Computed values

When an m-Hf$_{0.5}$Zr$_{0.5}$O$_2$ (010) slab in vacuum (P21/c, 6 cation layers) (Hf and Zr in alternate planes, with 1 × (O replaced by NH) on each face per 27 Å² cell) is calculated with HSE06 on r2SCAN+rVV10 geometries (remark: not checked against measurements; sensitive to the arrangement of H; the k-mesh can miss a band edge), the IP (average of both sides) is 7.00 eV, the EA (average of both surfaces) is 2.59 eV and the calculated energy band gap (counting any surface states) is 4.41 eV.

When a free-standing (100) film of 6 cation layers cut from monoclinic (P21/c) ZrO2 (at +1.5% biaxial strain, bare) is calculated with r2SCAN+rVV10 (remark: the same calculation in HSE06 missed its lab check; the k-mesh can miss a band edge), the E$_{vac}$ − E$_{VBM}$(bulk) averaged over both surfaces is 7.83 eV.

When a T-phase (P42/nmc) HfO$_2$ (110) film with 6 layers of metal ions and vacuum on both sides (indexed on a 3.6 × 3.6 × 5.2 Å cell, with 2 × (O added as a peroxide) on each face per 26 Å² cell) is calculated with one-shot HSE06 on r2SCAN+rVV10 orbitals and geometries (remark: this method missed its lab check; the k-mesh can miss a band edge), the E$_{vac}$ − E$_{VBM}$(bulk) averaged over both surfaces is 9.20 eV.

We ran one-shot HSE06 on r2SCAN+rVV10 orbitals and geometries on a free-standing (110) film of 14 cation layers cut from zinc blende (F-43m) ZnO (indexed on a 4.5 × 4.5 × 4.5 Å cell, bare) (remark: not checked against measurements; the k-mesh can miss a band edge) and found that its IP (average of both sides) is 7.18 eV, its EA (average of both surfaces) is 4.65 eV and its calculated energy band gap (counting any surface states) is 2.53 eV.